First-principles data

V5Al (Cmmm), (100)-oriented surface, 4.3 Å film by HSE12s => work function 4.80 eV